Crystal	Space group	Theory	Formation enthalpy [eV per atom]
D022 Mn3Ga	I4/mmm	PET-OMat-S (machine-learned potential)	-0.08